Calculated properties

Compound & Case & Functional & Remark & Mean Bader charge before the modification (surface Ga bonded to 1 Cl of the added atoms) [e] & Mean Bader charge after the modification (surface Ga bonded to 1 Cl of the added atoms) [e] & Mean length of the intact back bonds to N before the modification (surface Ga bonded to 1 Cl of the added atoms) [Å] & Mean length of the intact back bonds to N after the modification (surface Ga bonded to 1 Cl of the added atoms) [Å] \\
\hline
GaN(0001), with NH2 on three in four of the top Ga atoms and NH3 on the rest, after replacing 5.7 NH2 per nm² by Cl & 1.05 nm² cell & r2SCAN+rVV10 & the polar slab has an unscreened field & 1.68 & 1.66 & 1.937 & 1.936 \\